Calculated properties

Formula	System	Method	Remark	(0/−2) transition level below the conduction band [eV]
O interstitial in low-density amorphous InGaZnO$_{4}$ (5.24 g/cm³)	local structure when q = 0: peroxide unit, O–Ga/O–Zn = 1.89/2.11 Å for one O and 1.93/2.18 Å for the other	HSE06 (relaxed in HSE06)	a learned potential made the glass; not checked against measurements, and a related check on crystals missed; the RPA puts such levels lower in energy; one site in one model	1.13